Computed values

compound	system	theory	shortest Ga–Ge distance around Ga (×4) [Å]	Ga–Ge stretching force constant for the 4 nearest Ge neighbors [eV/Å²]
diamond-cubic germanium	substitutional Ga (Ga_Ge), in the q = -1 charge state	DFT-r2SCAN	2.43	6.8